First-principles data

Q: What does r2SCAN+rVV10 give for one H2O molecule on free-standing monolayer h-BN with a ten-atom hole (two fused rings) whose 8 rim atoms each carry one H (saddle-point configuration for permeation, upper denotes one of the optimized defect's two different faces) (remark: the molecule can also react with the sheet)?
A: The longest O-H bond length in the molecule is 0.967 Å, the pore widening, taken as the average in-plane shift of the nearest atoms away from the guest is 0.04 angstrom, the largest shift in position of a sheet atom is 0.77 angstrom, the sheet deformation energy is 0.06 eV and the total magnetic moment is 0.00 μ_B.

Task: estimate the r2SCAN+rVV10 result for one H2O molecule on free-standing graphene with a divacancy whose 4 rim atoms are replaced by O (in its physisorption well).
Answer: longest O-H bond length in the molecule 0.967 Å, largest shift in position of a sheet atom 0.03 angstrom and total magnetic moment 0.00 μ_B